{"formula": "MoN", "sg": "Pnma", "case": "Zn migration by the interstitial mechanism, axes b < c < a", "xc": "r2SCAN", "remark": "not checked against measurements; the perfect host can distort, which makes this less sure", "activation energy for migration in the [010] direction [eV]": 1.58, "E_m in the (100) plane [eV]": 1.72, "migration barrier in all three dimensions [eV]": 1.97, "formation energy of the highest transition state for Zn migration, referenced to bulk Zn [eV]": 9.36}
{"formula": "am-InGaZnO₄ with a surface OH concentration of 6.9 per nm²", "case": "surface O atom (bonded to Ga and In, and to Hf of the adsorbate; 0.3 Å below the adsorbate-free surface's top heavy atom) beside the adsorbed product of the step O-Hf(NEtMe)3* + H2O → O-Hf(NEtMe)2(OH)* + HNEtMe (earlier: Hf(NEtMe)4 binds at O-H and loses NEtMe as HNEtMe), at a coverage of 0.86/nm²", "xc": "r²SCAN+rVV10", "remark": "one small patch, and a learned potential made the glass; the surface is metastable, as it has a lower form; the product may have lower forms", "d(O–Ga) [angstrom]": 1.88, "d(O–In) [angstrom]": 2.03, "O(surface)-Hf(adsorbate) bond distance [angstrom]": 2.13}
{"formula": "Ru(CO)₄(ads) on O-precovered Ru(0001) with an O areal density of 10.1 × 10^14 cm⁻²", "case": "simulation cell of 1.59 nm² in the surface plane", "xc": "rev-vdW-DF2", "remark": "this method missed its lab check on clean surfaces; a ligand is bound by another atom than usual", "energy of adsorption (negative = exothermic) [eV]": -2.77}
{"formula": "reaction AlH3(N(CH3)3)* → AlH3* + N(CH3)3* on Al/Ir-terminated IrAl(110) precovered with 6.8 Cl per nm²", "case": "simulation cell of 1.02 nm² in the surface plane", "xc": "harmonic transition-state theory on r²SCAN+rVV10//rev-vdW-DF2", "remark": "the same calculation in rev-vdW-DF2 missed its lab check on clean surfaces' barriers; any barrier to entering the layer is left out; may be too fast, as any rise to the separated fragments isn't counted", "log10 γ (reaction probability per gas-phase collision with the surface, no blocking by the layer, 300 °C)": 0.0}
{"formula": "hydroxylated monoclinic HfO2(001), with 7.6 bridging OH per nm², then modified (added HF: 0.9 per nm²)", "case": "recoil ejection of F from the surface, kick along the outward normal to the F atom, which has 1 F-Hf bond to the surface and lies 0.08 Å below the highest atom, 1.06 nm² cell at 0 K", "xc": "r2SCAN", "F–Hf distance (bond to the surface, before recoil) [angstrom]": 1.99, "Bader charge on the kicked F atom before the kick [e]": -0.76, "pre-recoil average Bader net charge of the hafnium atoms bonded to it [e]": 2.67}
{"formula": "amorphous Ga-Zn oxide (Ga:Zn = 1:2)", "case": "Zn atom (bonded to 4 O at 1.94 to 2.06 Å), defect-free, quenched sample 3", "xc": "r²SCAN with semicore states", "remark": "such values missed their lab check; a learned potential made the glass", "⁶⁷Zn quadrupolar coupling constant C_Q [MHz]": 18.7}
{"formula": "a-As₂Se₃", "case": "reaction As-Se + H2 → As-H + H-Se of one molecule with one As-Se bond, minimum over the sampled bonds of this type", "xc": "PBE0-D3(BJ) on r²SCAN+rVV10 geometries", "remark": "the same calculation in r2SCAN+rVV10 missed its lab check on reaction energies; a learned potential made the glass", "energy of reaction from the separated gas molecule and glass, negative when energetically favored [eV]": -0.10}
{"formula": "fluorinated (110) face of rutile-phase SnO₂ carrying 9.3 fluorine atoms per square nanometer", "case": "reaction SnH4* → Sn vacancy + SnH4(g) at a top Sn atom (originally bonded to 5 O and 1 F), lateral cell area of 1.29 nm²", "xc": "ωB97M-V//r²SCAN+rVV10", "remark": "not checked against measurements; a state may be metastable; sensitive to the slab's thickness; the last uptake includes an O atom's return to its site", "energy cost of releasing the etch product from the surface into the gas phase [eV]": 1.02}
{"formula": "wurtzite AlN", "case": "germanium-germanium pair (Ge_Al–Ge_Al), charge -1, spin 1/2, about Cs symmetry, nucleus: Ge with 4 N at 1.88 to 2.01 Å, part of the defect and with the most spin", "xc": "HSE06", "remark": "this charge is never the stable one; the isotropic part lacks core polarization", "germanium-73 hyperfine tensor eigenvalue closest to zero [MHz]": -606, "⁷³Ge A-tensor principal component (second largest in magnitude) [MHz]": -606, "⁷³Ge principal hyperfine coupling constant (largest in magnitude) [MHz]": -633}
{"formula": "strontium-doped Hf₀.₅Zr₀.₅O₂ in the polar Pca2_1 phase, Sr on 3.12% of cation sites with compensating V_O on 1.56% of O sites", "case": "polar-phase (001) in-plane lattice, ε_∥ = -2%, this phase in its lowest-energy epitaxial orientation, single quasirandom Zr₁₆Hf₁₅SrO₆₃ supercell", "xc": "PBEsol", "remark": "not checked against measurements", "pseudocubic short-axis length [angstrom]": 4.939, "middle pseudocubic lattice parameter [angstrom]": 5.148, "longest pseudocubic lattice constant [angstrom]": 5.274}
{"formula": "SiHF₂(a) → SiHF(a) + F(a) on the Rh(100) facet", "xc": "r²SCAN+rVV10//rev-vdW-DF2", "remark": "the same calculation in rev-vdW-DF2 missed its lab check; only an estimate, as no saddle converged; a reactant or product has no intact minimum; further bonds break past the saddle", "forward barrier E_a,fwd, referenced to the adsorbed reactant [eV]": 0.03}
{"formula": "ordered Hf₀.₅Zr₀.₅O₂", "sg": "Pc, monoclinic", "case": "fluorine-hydrogen pair (F_O–Hᵢ), 1Hf+2Zr-coordinated O site (mean 2.11 Å), net spin polarization 0 μB in the 0 charge state and 1 μB in the -1 charge state", "xc": "DD-r²SCAN", "remark": "one charge is never the lowest (negative U); from an extrapolated curve; such values missed their lab check", "E_rel (q = -1, from the q = 0 geometry) [eV]": 0.90, "Huang-Rhys parameter for charge state -1, from the relaxed geometry of charge state 0": 26}